{"formula": "the aqueous cleavage of the Ge-Sn bond of GeH2(OH)-SnH3 (a cluster model of GeSn) by HF2⁻", "case": "3 further explicit waters, etchant at 1 mol/L, direct path with no adduct", "xc": "r²SCAN-D4/SMD//B3LYP-D4", "remark": "this method missed its lab check; no saddle was found, so a constrained structure stands in for it", "Gibbs energy at 25 °C of transition state 1 (Ge–F formation with Ge–Sn scission) with respect to the infinitely separated reactants [kJ/mol]": 95.5}
{"formula": "cleavage of the Si–O bond in the borosilicate glass model cluster SiF3-OB(OH)2 by aqueous H3PO4", "case": "3 further explicit waters, etchant at 1 mol/L, associative path", "xc": "ωB97M-V/C-PCM//B3LYP-D4", "remark": "this method missed its lab check; in ωB97M-V/SMD it lies below a neighboring minimum, so is no barrier from that side", "ΔG_TS1 relative to the sum of the isolated reactants (Si–O bond making, T = 25 °C) [kJ/mol]": 24.0, "Gibbs energy ΔG of transition state 3 (hydrogen transfer step) with respect to infinitely separated reactants at 25 °C [kJ/mol]": 10.7, "TS4 Gibbs energy ΔG referenced to the separate reactants at 25 °C (transfer of hydrogen) [kJ/mol]": 27.2, "Gibbs energy of the fifth transition state relative to the separated reactants (Si-O breaks and H transfer, 25 °C) [kJ/mol]": 24.4}
{"formula": "the aqueous cleavage of the Si-O bond of Si(OH)3-OSi(OH)F2 (a cluster model of SiO2) by water", "case": "3 further explicit waters, in pure water, associative path", "xc": "ωB97M-V/SMD//B3LYP-D4", "remark": "this method missed its lab check; in ωB97M-V/SMD it lies below a neighboring minimum, so is no barrier from that side", "Gibbs activation energy ΔG‡ of TS1 measured from the separate reactants (2 H transfers with formation of the Si-O bond, 25 °C) [kJ/mol]": 64.2, "free energy of the second transition state (Si–O bond breaking and hydrogen transfer) with respect to the isolated reactants at 25 °C [kJ/mol]": 67.4}
{"formula": "oxidation by aqueous H2O2 of the Si–Si bond in silicon modeled as a Si(OH)3–SiH3 cluster", "case": "4 further explicit waters, etchant at 1 mol/L, multistep oxidation", "xc": "ωB97M-V/C-PCM//B3LYP-D4", "remark": "this method missed its lab check; in ωB97M-V/SMD it lies below a neighboring minimum, so is no barrier from that side", "ΔG‡(TS1) vs. separated reactants (Si–O formation + H transfer, 25 °C) [kJ/mol]": 72.1}
{"formula": "aqueous cleavage of the Si-Si bond of SiH2(OH)-SiH2BH3⁻ (a cluster model of boron-doped silicon) by HF", "case": "3 further explicit waters, etchant at 1 mol/L, associative path", "xc": "ωB97M-V/C-PCM//B3LYP-D4", "remark": "this method missed its lab check; in ωB97M-V/SMD it lies below a neighboring minimum, so is no barrier from that side", "Gibbs activation energy ΔG‡ of TS1 measured from the separate reactants (2 H transfers with formation of the Si-F bond, 25 °C) [kJ/mol]": 72.3}
{"formula": "the aqueous cleavage of the Si-N bond of Si(NH2)F2-N(SiH3)2 (a cluster model of silicon nitride) by water (helped by H3PO4)", "case": "3 further explicit waters, etchant at 1 mol/L, associative path", "xc": "PBE0-D3(BJ)/SMD//B3LYP-D4", "remark": "this method missed its lab check; in ωB97M-V/SMD it lies below a neighboring minimum, so is no barrier from that side", "ΔG_TS1 relative to the sum of the isolated reactants (Si–O bond making, T = 25 °C) [kJ/mol]": 34.7, "G_rel of the 2nd TS (H transfer, 25 °C, reference: reactants at infinite separation) [kJ/mol]": 4.6}
{"formula": "Ge–Ge scission by F⁻ in aqueous media (germanium modeled as the Ge(GeH3)2F–GeH3 cluster)", "case": "3 further explicit waters, etchant at 1 mol/L, associative path", "xc": "ωB97M-V/C-PCM//B3LYP-D4", "remark": "this method missed its lab check; no saddle was found, so a constrained structure stands in for it; in ωB97M-V/SMD it lies below a neighboring minimum, so is no barrier from that side", "ΔG_TS1 relative to the sum of the isolated reactants (Ge–F bond making, T = 25 °C) [kJ/mol]": 37.2}
{"formula": "the aqueous cleavage of the Si-H bond of Si(SiH3)(OH)2-H (a cluster model of silicon) by water", "case": "3 further explicit waters, in pure water, associative path", "xc": "PBE0-D3(BJ)/SMD//B3LYP-D4", "remark": "this method missed its lab check; in ωB97M-V/SMD it lies below a neighboring minimum, so is no barrier from that side", "Gibbs activation energy ΔG‡ of TS1 measured from the separate reactants (2 H transfers with formation of the Si-O bond, 25 °C) [kJ/mol]": 79.0}
{"formula": "the aqueous cleavage of the Si-O bond of Si(OH)2F-OSiH3 (a cluster model of SiO2) by acid hydrolysis with H3O⁺", "case": "1 further explicit water, etchant at 1 mol/L, associative path", "xc": "PBE0-D3(BJ)/SMD//B3LYP-D4", "remark": "this method missed its lab check; in ωB97M-V/SMD it lies below a neighboring minimum, so is no barrier from that side; with so few waters the separated reactants lie too high, so the etchant seems too reactive", "ΔG‡(TS1) vs. separated reactants (Si–O formation + H transfer, 25 °C) [kJ/mol]": 76.3}
{"formula": "aqueous-phase H2O2 oxidation of the Si-Si bond in a Si(GeH3)2(OH)-SiH3 cluster representing SiGe", "case": "3 further explicit waters, etchant at 1 mol/L, multistep oxidation", "xc": "LC-ωPBE-D3(BJ)/SMD//B3LYP-D4", "remark": "this method missed its lab check; in ωB97M-V/SMD it lies below a neighboring minimum, so is no barrier from that side", "ΔG‡(TS1) vs. separated reactants (Si–O formation + H transfer, 25 °C) [kJ/mol]": 77.7}
{"formula": "the aqueous cleavage of the Si-O bond of SiF3-OSi(OSiH3)3 (a cluster model of SiO2) by F⁻", "case": "3 further explicit waters, etchant at 1 mol/L, associative path", "xc": "PBE0-D3(BJ)/SMD//B3LYP-D4", "remark": "this method missed its lab check; no saddle was found, so a constrained structure stands in for it", "ΔG_TS1 relative to the sum of the isolated reactants (Si–F bond making, T = 25 °C) [kJ/mol]": 35.4}
{"formula": "aqueous cleavage of the Si-Si bond of SiF-Si across the dimer of a nine-atom cage cut from Si(100) and capped with H (a cluster model of silicon) by F⁻", "case": "3 further explicit waters, etchant at 1 mol/L, associative path", "xc": "ωB97M-V/C-PCM//B3LYP-D4", "remark": "this method missed its lab check; in ωB97M-V/SMD it lies below a neighboring minimum, so is no barrier from that side", "ΔG_TS1 relative to the sum of the isolated reactants (Si–F bond making, T = 25 °C) [kJ/mol]": 28.1}
{"formula": "the aqueous cleavage of the Si-As bond of Si(OH)3-AsH2 (a cluster model of arsenic-doped silicon) by water", "case": "3 further explicit waters, in pure water, associative path", "xc": "PBE0-D3(BJ)/SMD//B3LYP-D4", "remark": "this method missed its lab check; in ωB97M-V/SMD it lies below a neighboring minimum, so is no barrier from that side", "ΔG_TS1 relative to the sum of the isolated reactants (Si–O bond making, T = 25 °C) [kJ/mol]": 62.6, "TS3 Gibbs energy vs. free reactants (2 H transfers, 25 °C) [kJ/mol]": 55.7}
{"formula": "Sn–O bond-breaking reaction of H3PO4 with the Sn(CH3)(OH)2-OSn(OH)2CH3 cluster (Sn-oxo photoresist model) in water", "case": "3 further explicit waters, etchant at 1 mol/L, a path on which the metal first binds the new group", "xc": "r²SCAN-D4/SMD//B3LYP-D4", "remark": "this method missed its lab check; no saddle was found, so a constrained structure stands in for it; includes the metal's uptake of water; the metal may hold too few waters; forms with a further bridge, which can be much lower, were left out", "ΔG_TS1 relative to the sum of the isolated reactants (Sn–O bond making, T = 25 °C) [kJ/mol]": -23.5, "Gibbs free energy change from the isolated reactants to transition state 3 (tin–oxygen bond scission) at 25 °C [kJ/mol]": -32.4}
{"formula": "aqueous oxidation of the Si-Si bond of SiH2(OH)-SiH2PH2 (a cluster model of phosphorus-doped silicon) by H2O2", "case": "3 further explicit waters, etchant at 1 mol/L, multistep oxidation", "xc": "ωB97M-V/SMD//B3LYP-D4", "remark": "this method missed its lab check; in ωB97M-V/SMD it lies below a neighboring minimum, so is no barrier from that side", "ΔG‡(TS1) vs. separated reactants (Si–O formation + H transfer, 25 °C) [kJ/mol]": 76.2}
{"formula": "aqueous-phase Ge–H bond breaking by the HF2⁻ ion in Ge(GeH3)F2-H (a molecular model of germanium)", "case": "3 further explicit waters, etchant at 1 mol/L, associative path", "xc": "PBE0-D3(BJ)/SMD//B3LYP-D4", "remark": "this method missed its lab check; no saddle was found, so a constrained structure stands in for it", "ΔG_TS1 relative to the sum of the isolated reactants (Ge–F bond making, T = 25 °C) [kJ/mol]": 32.0}
{"formula": "HF-promoted aqueous Si–Cl hydrolysis in Si(SiH3)3–Cl (a model cluster for Si after halogen etching)", "case": "3 further explicit waters, etchant at 1 mol/L, associative path", "xc": "PBE0-D3(BJ)/SMD//B3LYP-D4", "remark": "this method missed its lab check; the vibrations don't confirm a saddle", "ΔG_TS1 relative to the sum of the isolated reactants (Si–O bond making, T = 25 °C) [kJ/mol]": 41.1}
{"formula": "aqueous cleavage of the Si-O bond of Si(CH2SiH3)(OH)2-OSiH3 (a cluster model of a low-k film or a silane's monolayer) by water", "case": "3 further explicit waters, in pure water, associative path", "xc": "LC-ωPBE-D3(BJ)/SMD//B3LYP-D4", "remark": "this method missed its lab check; in ωB97M-V/SMD it lies below a neighboring minimum, so is no barrier from that side", "Gibbs activation energy ΔG‡ of TS1 measured from the separate reactants (2 H transfers with formation of the Si-O bond, 25 °C) [kJ/mol]": 98.3, "free energy of the second transition state (Si–O bond breaking and hydrogen transfer) with respect to the isolated reactants at 25 °C [kJ/mol]": 95.3}
{"formula": "the aqueous cleavage of the Ge-Si bond of Ge(SiH3)(OH)2-SiH3 (a cluster model of SiGe) by HO2⁻ (keeping its O-O bond)", "case": "3 further explicit waters, etchant at 1 mol/L, associative path", "xc": "r²SCAN-D4/SMD//B3LYP-D4", "remark": "this method missed its lab check; no saddle was found, so a constrained structure stands in for it", "ΔG_TS1 relative to the sum of the isolated reactants (Ge–O bond making, T = 25 °C) [kJ/mol]": 21.2}
{"formula": "aqueous cleavage of the Ge-Ge bond of Ge(GeH3)(OH)2-GeH3 (a cluster model of germanium) by water (helped by ethylenediamine)", "case": "3 further explicit waters, etchant at 1 mol/L, associative path", "xc": "r²SCAN-D4/SMD//B3LYP-D4", "remark": "this method missed its lab check; in ωB97M-V/SMD it lies below a neighboring minimum, so is no barrier from that side", "ΔG‡(TS1) vs. separated reactants (Ge–O formation + H transfer, 25 °C) [kJ/mol]": 39.9}
{"formula": "aqueous cleavage of the Sn-O bond of Sn(CH3)(OH)2-OSn(OH)2CH3 (a cluster model of a tin-oxo resist) by oxalic acid", "case": "3 further explicit waters, etchant at 1 mol/L, a path on which the metal first binds the new group", "xc": "PBE0-D3(BJ)/SMD//B3LYP-D4", "remark": "this method missed its lab check; no saddle was found, so a constrained structure stands in for it; includes the metal's uptake of water; the metal may hold too few waters; forms with a further bridge, which can be much lower, were left out", "ΔG_TS1 relative to the sum of the isolated reactants (Sn–O bond making, T = 25 °C) [kJ/mol]": -12.6}
{"formula": "In–As bond oxidation in In(OH)2(H2O)-AsH2 (InAs cluster model) by aqueous Br2", "case": "3 further explicit waters, etchant at 1 mol/L, multistep oxidation", "xc": "r²SCAN-D4/SMD//B3LYP-D4", "remark": "this method missed its lab check; no saddle was found, so a constrained structure stands in for it; in ωB97M-V/SMD it lies below a neighboring minimum, so is no barrier from that side; includes the metal's uptake of water; the metal may hold too few waters", "Gibbs energy of the first transition state relative to the separated reactants (As-Br forms and Br-Br breaks, 25 °C) [kJ/mol]": 9.7, "Gibbs energy of the second transition state relative to the separated reactants (As-Br forms and In-As breaks, 25 °C) [kJ/mol]": -172.3}
{"formula": "cleavage of the Si–O bond by H3PO4 in water for the Si(OSiH3)F2-OSiH3 cluster model of SiO2", "case": "3 further explicit waters, etchant at 1 mol/L, associative path", "xc": "LC-ωPBE-D3(BJ)/SMD//B3LYP-D4", "remark": "this method missed its lab check; in ωB97M-V/SMD it lies below a neighboring minimum, so is no barrier from that side", "ΔG_TS1 relative to the sum of the isolated reactants (Si–O bond making, T = 25 °C) [kJ/mol]": 23.9, "Gibbs free energy change from the isolated reactants to the second transition state (involving 2 H transfers) at 25 °C [kJ/mol]": 50.1}
{"formula": "the aqueous cleavage of the Si-N bond of SiF3-NHSiH3 (a cluster model of silicon nitride) by NH2OH (by its O)", "case": "3 further explicit waters, etchant at 1 mol/L, associative path", "xc": "PBE0-D3(BJ)/SMD//B3LYP-D4", "remark": "this method missed its lab check; no saddle was found, so a constrained structure stands in for it", "ΔG_TS1 relative to the sum of the isolated reactants (Si–O bond making, T = 25 °C) [kJ/mol]": 26.0}
{"formula": "Si–Ge bond oxidation in Si(GeH3)(OH)2-GeH3 (SiGe cluster model) by aqueous HOCl", "case": "3 further explicit waters, etchant at 1 mol/L, multistep oxidation", "xc": "ωB97M-V/C-PCM//B3LYP-D4", "remark": "this method missed its lab check; in ωB97M-V/SMD it lies below a neighboring minimum, so is no barrier from that side", "ΔG‡(TS1) vs. separated reactants (Si–O formation + H transfer, 25 °C) [kJ/mol]": 70.4}
{"formula": "water-induced splitting of the Si–N linkage of Si(NH2)2F-N(SiH3)2 (a molecular model of silicon nitride) in aqueous media", "case": "3 further explicit waters, in pure water, associative path", "xc": "LC-ωPBE-D3(BJ)/SMD//B3LYP-D4", "remark": "this method missed its lab check; in ωB97M-V/SMD it lies below a neighboring minimum, so is no barrier from that side", "ΔG_TS1 relative to the sum of the isolated reactants (Si–O bond making, T = 25 °C) [kJ/mol]": 47.8, "Gibbs free energy of TS5 (H transfer) relative to the separated reactants at 25 °C [kJ/mol]": 13.8, "Gibbs energy of the seventh transition state relative to the separated reactants (Si-N breaks, 25 °C) [kJ/mol]": 17.3}
{"formula": "aqueous cleavage of the Si-H bond of Si-H on the dimer of a nine-atom cage cut from Si(100) and capped with H (a cluster model of silicon) by water", "case": "3 further explicit waters, in pure water, associative path", "xc": "ωB97M-V/SMD//B3LYP-D4", "remark": "this method missed its lab check; in ωB97M-V/SMD it lies below a neighboring minimum, so is no barrier from that side", "Gibbs activation energy ΔG‡ of TS1 measured from the separate reactants (2 H transfers with formation of the Si-O bond, 25 °C) [kJ/mol]": 116.5}
{"formula": "Si–F cleavage reaction of SiH3-F with OH⁻ in water", "case": "3 further explicit waters, etchant at 1 mol/L, associative path", "xc": "LC-ωPBE-D3(BJ)/SMD//B3LYP-D4", "remark": "this method missed its lab check; no saddle was found, so a constrained structure stands in for it; in ωB97M-V/SMD it lies below a neighboring minimum, so is no barrier from that side", "ΔG‡(TS1) vs. separated reactants (Si–O formation + H transfer, 25 °C) [kJ/mol]": 30.6}
{"formula": "SiF3–CH3 + HF2⁻(aq) (Si–C cleavage, low-k SiCOH cluster model)", "case": "no further explicit waters, etchant at 1 mol/L, associative path", "xc": "ωB97M-V/SMD//B3LYP-D4", "remark": "this method missed its lab check; no saddle was found, so a constrained structure stands in for it; in ωB97M-V/SMD it lies below a neighboring minimum, so is no barrier from that side; with so few waters the separated reactants lie too high, so the etchant seems too reactive", "ΔG_TS1 relative to the sum of the isolated reactants (Si–F bond making, T = 25 °C) [kJ/mol]": 23.5}
{"formula": "Ge–O bond cleavage in Ge(OH)F2-OGe(OH)3 (a cluster model of GeO2) by F⁻ in aqueous solution", "case": "3 further explicit waters, etchant at 1 mol/L, associative path", "xc": "PBE0-D3(BJ)/SMD//B3LYP-D4", "remark": "this method missed its lab check; in ωB97M-V/SMD it lies below a neighboring minimum, so is no barrier from that side", "ΔG_TS1 relative to the sum of the isolated reactants (Ge–F bond making, T = 25 °C) [kJ/mol]": 1.8}
{"formula": "aqueous-phase cleavage of the SiHF-Si backbond by HF on an edge of the H-capped Si10 cage model of Si(100)", "case": "3 further explicit waters, etchant at 1 mol/L, associative path", "xc": "LC-ωPBE-D3(BJ)/SMD//B3LYP-D4", "remark": "this method missed its lab check; in ωB97M-V/SMD it lies below a neighboring minimum, so is no barrier from that side", "ΔG‡(TS1) vs. separated reactants (Si–F formation + H transfer, 25 °C) [kJ/mol]": 28.0, "Gibbs energy ΔG of transition state 3 (hydrogen transfer step) with respect to infinitely separated reactants at 25 °C [kJ/mol]": 76.8}
{"formula": "Si–Si bond rupture in aqueous medium with HF2⁻ as the etching species (silicon represented by the cluster SiF3–SiH3)", "case": "3 further explicit waters, etchant at 1 mol/L, associative path", "xc": "ωB97M-V/SMD//B3LYP-D4", "remark": "this method missed its lab check; in ωB97M-V/SMD it lies below a neighboring minimum, so is no barrier from that side", "ΔG_TS1 relative to the sum of the isolated reactants (Si–F bond making, T = 25 °C) [kJ/mol]": 12.6}